{"compound": "B22P4S3", "space_group": "R-3m", "method": "r2SCAN with the gap of HSE06, with independent particles", "max. principal optical refractive index extrapolated to zero photon energy": 2.66, "Wemple–DiDomenico oscillator energy [eV]": 6.8}
{"compound": "CdCaSeS", "space_group": "R3m", "method": "r2SCAN with the gap of HSE06, with independent particles", "max. principal optical refractive index extrapolated to zero photon energy": 2.48, "Wemple–DiDomenico oscillator energy [eV]": 6.2}
{"compound": "Bi2SbAsO8", "space_group": "P-1", "system": "gap: G0W0", "method": "r2SCAN+rVV10 with the gap of G0W0@r2SCAN, with independent particles", "max. principal optical refractive index extrapolated to zero photon energy": 2.23, "Wemple–DiDomenico oscillator energy [eV]": 8.8}
{"compound": "HfSnGeO6", "space_group": "Pna21", "system": "gap: HSE06", "method": "r2SCAN with the gap of HSE06, with independent particles", "max. principal optical refractive index extrapolated to zero photon energy": 2.01, "Wemple–DiDomenico oscillator energy [eV]": 10.5}
{"compound": "Ta3AlSr2O11", "space_group": "R-3c", "method": "r2SCAN with the gap of HSE06, with independent particles", "max. principal optical refractive index extrapolated to zero photon energy": 2.12, "Wemple–DiDomenico oscillator energy [eV]": 8.9}
{"compound": "Be2Si3CN4", "space_group": "I-4m2", "system": "gap: G0W0", "method": "r2SCAN with the gap of G0W0@r2SCAN, with independent particles", "max. principal optical refractive index extrapolated to zero photon energy": 2.08, "Wemple–DiDomenico oscillator energy [eV]": 11.3}
{"compound": "orthorhombic MgSiN2", "space_group": "Pna21", "method": "r2SCAN with the gap of HSE06, with independent particles", "max. principal optical refractive index extrapolated to zero photon energy": 1.98, "Wemple–DiDomenico oscillator energy [eV]": 10.3}
{"compound": "Al2GaBO6", "space_group": "Pna21", "method": "r2SCAN with the gap of HSE06, with independent particles", "max. principal optical refractive index extrapolated to zero photon energy": 1.75, "Wemple–DiDomenico oscillator energy [eV]": 14.1}
{"compound": "Zr2Y2O7 pyrochlore", "method": "r2SCAN with the gap of HSE06, with independent particles", "max. principal optical refractive index extrapolated to zero photon energy": 2.01, "Wemple–DiDomenico oscillator energy [eV]": 9.9}
{"compound": "BaSr2TiO5", "space_group": "P4/ncc", "method": "r2SCAN with the gap of HSE06, with independent particles", "max. principal optical refractive index extrapolated to zero photon energy": 1.95, "Wemple–DiDomenico oscillator energy [eV]": 9.3}
{"compound": "BaS2", "space_group": "P63/mmc", "method": "r2SCAN with the gap of HSE06, with independent particles", "max. principal optical refractive index extrapolated to zero photon energy": 2.17, "Wemple–DiDomenico oscillator energy [eV]": 6.3}
{"compound": "Mg2CdTe3", "space_group": "Imm2", "method": "r2SCAN+rVV10 with the gap of HSE06, with independent particles", "max. principal optical refractive index extrapolated to zero photon energy": 2.40, "Wemple–DiDomenico oscillator energy [eV]": 5.3}
{"compound": "La2ZrS5", "space_group": "Pnma", "method": "r2SCAN+rVV10 with the gap of HSE06, with independent particles", "max. principal optical refractive index extrapolated to zero photon energy": 2.89, "Wemple–DiDomenico oscillator energy [eV]": 5.0}
{"compound": "NaGeB6", "space_group": "Imma", "method": "r2SCAN with the gap of HSE06, with independent particles", "max. principal optical refractive index extrapolated to zero photon energy": 2.79, "Wemple–DiDomenico oscillator energy [eV]": 6.2}
{"compound": "BeTe", "space_group": "F-43m", "system": "gap: G0W0", "method": "r2SCAN with the gap of G0W0@r2SCAN, with independent particles", "max. principal optical refractive index extrapolated to zero photon energy": 2.52, "Wemple–DiDomenico oscillator energy [eV]": 7.1}
{"compound": "SnSrO3", "space_group": "Cmcm", "method": "r2SCAN with the gap of HSE06, with independent particles", "max. principal optical refractive index extrapolated to zero photon energy": 1.95, "Wemple–DiDomenico oscillator energy [eV]": 9.9}
{"compound": "Y3LaO6", "space_group": "Ia-3", "method": "r2SCAN with the gap of HSE06, with independent particles", "max. principal optical refractive index extrapolated to zero photon energy": 1.91, "Wemple–DiDomenico oscillator energy [eV]": 10.1}
{"compound": "Ta3Al5La2Sr6O24", "space_group": "R-3m", "method": "r2SCAN with the gap of HSE06, with independent particles", "max. principal optical refractive index extrapolated to zero photon energy": 1.98, "Wemple–DiDomenico oscillator energy [eV]": 10.1}